SevenNet-l3i5 (machine-learned potential) gives Sn3SbO4F3 in R3 a bulk modulus of 12 GPa.
Stillinger-Weber (force field) predicts that Cd3SSeTe in P3m1 has a bulk modulus of 50 GPa.
PET-MAD-S 1.6 (machine-learned potential) predicts that the La-Sc-Ir compound LaScIr in P4/nmm (remark: doubtful: it relaxed to a cell whose proportions differ from the given one's by over 8%) has a bulk modulus of 74 GPa.
DFT-PBEsol predicts that ScZr2Al in P4/mmm has a bulk modulus of 93 GPa.
DFT (LDA) predicts that half-Heusler HfPtGe in F-43m has a bulk modulus of 175 GPa.
DFT-PBEsol predicts that Os3RuSe8 (osmium ruthenium selenide) in R-3 has a bulk modulus of 176 GPa.
DFT-PBEsol gives Na2SrSnCl6 (sodium strontium tin chloride) in R3 a bulk modulus of 23 GPa.
SevenNet-0 (machine-learned potential) predicts that Sr3Sc2O6 (strontium scandium oxide) in I4/mmm has a bulk modulus of 103 GPa.